Computed values

[transition-state theory on r²SCAN+rVV10] clean TiN(100), reaction MoO2Cl2 → MoO2Cl* + Cl* at a full inhibitor layer of acetylacetone (enol) (bound by Hacac → C5H7O2* + ½ H2; 3.4 per nm²), less one molecule per cell,, A = 1.78 nm², P = 10 Pa (remark: not checked against measurements; from a constrained structure, not a true saddle; its electronic state is in doubt; the adsorbed precursor is ionized, so this holds only at about one per cell; the rate leaves out the wait in a deeper state, so may be far too fast; the top may be a constrained point on the way into the layer; with estimated vibrations): Arrhenius activation energy of the surface reaction starting from the adsorbed state at 400 °C = 0.11 eV, log10 of the prefactor of the reaction from the adsorbed state in s⁻¹ at 400 °C = 12.2, log10 of the rate constant from the adsorbed state in s⁻¹ at 400 °C = 11.4